{"compound": "monoclinic copper pyroarsenate (Cu2As2O7)", "space_group": "C2/c, No. 15", "system": "V_O[0], in the oxygen-rich limit", "method": "r²SCAN", "formation energy [eV]": 1.92}
{"compound": "rhombohedral Bi2GeSe4", "space_group": "R3m, No. 160", "method": "vdW-DF-cx", "average volume per atom [Å3/atom]": 26.5}
{"compound": "Li4Pt3Si", "space_group": "R32", "method": "r²SCAN", "average volume per atom [Å3/atom]": 14.2}
{"compound": "orthorhombic Ba2SnSb3", "space_group": "Pnma, No. 62", "method": "r²SCAN+rVV10", "D_calc [g/cm3]": 5.87, "decomposition energy ΔE_d (compound minus competing phases) [meV atom⁻¹]": 39, "cohesive energy E_c [eV/atom]": 3.56, "total density of states (TDOS) at E_F [per eV per atom]": 0.24}
{"compound": "tetragonal Zr5RuSb2", "space_group": "I4/mcm, No. 140", "method": "GGA-PBEsol", "D_calc [g/cm3]": 7.94, "decomposition energy ΔE_d (compound minus competing phases) [meV atom⁻¹]": 67, "total density of states (TDOS) at E_F [per eV per atom]": 1.24}
{"compound": "trigonal Sr24CrHf5O36", "space_group": "P-3, No. 147", "method": "r²SCAN0", "average volume per atom [Å3/atom]": 15.3}
{"compound": "hexagonal Tb10In3Sb3", "space_group": "P-62m, No. 189", "method": "r²SCAN+rVV10", "remark": "4f moments left out; the magnetic order is undecided", "net magnetization [μB/atom]": 0.06}
{"compound": "HfGeAs", "space_group": "P4/nmm", "method": "r²SCAN", "formation enthalpy [eV/atom]": -0.71}
{"compound": "orthorhombic Dy3Co6Sn5", "space_group": "Immm, No. 71", "method": "r²SCAN+rVV10", "shear elastic modulus [GPa]": 59, "elastic modulus [GPa]": 149}
{"compound": "tetragonal Hf3GeO8", "space_group": "I-42m, No. 121", "method": "r²SCAN+rVV10, for its lowest face", "E_surf [J/m²]": 1.64}
{"compound": "ilmenite zinc metastannate", "method": "r²SCAN", "net magnetization [μB/atom]": 0.00}
{"compound": "monoclinic calcium metavanadate (CaV2O6)", "space_group": "C2/m, No. 12", "method": "GW (G₀W₀@r²SCAN)", "calculated energy gap [eV]": 5.13}
{"compound": "trigonal ordered Sn0.25Ge0.75O2", "space_group": "P3221, No. 154", "method": "HSE06, on r²SCAN's cells", "HSE06 band gap change under 1% in-plane tensile strain [meV]": 2.0}
{"compound": "rhombohedral ordered Sr0.8Ca0.2O (10-110) surface", "space_group": "R-3m, No. 166", "method": "the study of adsorption in HSE06+D4 (starting from r²SCAN's structures)", "adsorption energy of fluorine from HSE06 with the D4 dispersion correction [eV]": 0.812}
{"compound": "Bi7Cd16GaSb8O48", "space_group": "R3", "method": "r²SCANh", "formation enthalpy [eV/atom]": -1.40}
{"compound": "triclinic La7GaNb24O72", "space_group": "P1, No. 1", "method": "GGA-PBEsol", "average volume per atom [Å3/atom]": 13.8}
{"compound": "Zr6C5O", "space_group": "C2/m", "system": "(131) surface", "method": "the study of adsorption in BEEF-vdW (on RPBE's structures)", "standard deviation σ_BEEF of the binding energy of adsorbed CO [eV]": 0.31}
{"compound": "orthorhombic Ir4Cu2B3", "space_group": "Amm2, No. 38", "system": "V_Cu[0], in the copper-rich limit", "method": "r²SCAN", "formation energy [eV]": 0.93}
{"compound": "rhombohedral Sc5Zr3N8", "space_group": "R-3m, No. 166", "system": "B_i", "method": "r²SCAN", "total magnetic moment of the cell with one extra B atom relative to the pristine cell [Bohr magnetons]": 0.00}
{"compound": "PrCdAsO", "space_group": "P4/nmm", "method": "HSE06+D3", "average volume per atom [Å3/atom]": 19.4}
{"compound": "Zr6RuO", "space_group": "P-1", "system": "(001) surface", "method": "r²SCAN", "E_surf [J/m²]": 1.78}
{"compound": "orthorhombic Lu2ZrO5", "space_group": "Cmcm, No. 63", "system": "Cu_i", "method": "r²SCAN", "binding energy (BE) of one additional Cu atom [eV]": -3.13, "relaxation volume of one Cu interstitial [Å³]": 4.4, "total magnetic moment of the cell with one extra Cu atom relative to the pristine cell [Bohr magnetons]": 1}
{"compound": "tetragonal ordered Ga0.5Al0.5Sb", "space_group": "I-42d, No. 122", "method": "r²SCAN+rVV10", "shear elastic modulus [GPa]": 33, "elastic modulus [GPa]": 84}
{"compound": "orthorhombic bismuth oxysulfide (Bi2O2S)", "space_group": "Pnnm, No. 58", "system": "Cl_S", "method": "a hydrogen-like model (on r²SCAN's band mass)", "remark": "a hydrogen-like estimate", "position of the defect's donor level below E_CBM [eV]": 0.00, "deepest defect energy level (above the VBM or below the CBM, whichever is closer) [eV]": 0.00}